Calculations on the reaction RuOF4* → RuF4* + O* on Ru(0001) precovered with 15.7 Zn per nm² (1.02 nm² cell) with harmonic transition-state theory on RPBE//rev-vdW-DF2 (remark: the barrier may be far too high, as the path may not begin at the reactant's lowest pose; may be too fast, as any rise to the separated fragments isn't counted) yield a log10 of the reaction probability per collision from the gas (300 °C) of 0.0.
Calculations on H abstraction from CH3CH2I* forming CH3CHI* and H* on Mo(110) functionalized with 2.3 acac per nm² (1.75 nm² cell, acac: acetylacetonate) with harmonic transition-state theory on RPBE//rev-vdW-DF2 (remark: the layer has a lower arrangement that the search missed; any barrier to entering the layer is left out) yield a log10 of the reaction probability per collision from the gas (300 °C, if the layer doesn't block it) of -18.8.